Computed values

Formula	Symmetry	Case	Method	Remark	Migration barrier for 3D diffusion without ZPE correction [eV]	ZPE-corrected 3D migration barrier (ZPE from r2SCAN) [eV]
TaN (tantalum(III) nitride)	P-6m2, #187	P$_\text{i}$ diffusion, at the energy minimum P displaces one N atom and sits on its lattice site	r2SCAN+rVV10 on rescaled r2SCAN geometries	not checked against measurements; the small cell strains the interstitial, raising its energy; the small cell strains the saddle, raising its energy; a lower path may have been missed	5.77	5.75
TiRu	Pm-3m, #221	Cl$_\text{i}$ diffusion	RPBE on rescaled r2SCAN geometries	not checked against measurements	1.13	1.12